Calculated properties

When HfSnTe4 (space group P2/m) is calculated with LAK, the density of states within about 0.4 eV of the Fermi level is 0.332 states/eV per atom. When Co1 Cu2 (space group Fm-3m, no. 225) is calculated with PBE, the lattice constant a is 5.534 Å, the density is 7.290 g/cm³, the mean distance to the nearest neighbour is 2.396 Å and the shortest distance between two atoms is 2.396 Å.